Computed values

## InGaZnO4 quenched into the amorphous state at 270 K ps⁻¹, In atom (bonded to 6 O; 3.81 Å from the defect) at an O vacancy holding two H (charge +2; as one H on metal and a hydroxyl; the missing O was bonded to 2 Ga and 1 Zn; nearest metals Ga at 1.8 Å, Zn at 1.9 Å, Ga at 2.4 Å, In at 2.8 Å and Zn at 3.6 Å)
r²SCAN results
remark: such values missed their lab check, which had only other elements; a learned potential made the glass; includes a lasting rearrangement of the glass
C_Q(¹¹⁵In): -131 MHz
ηQ: 0.79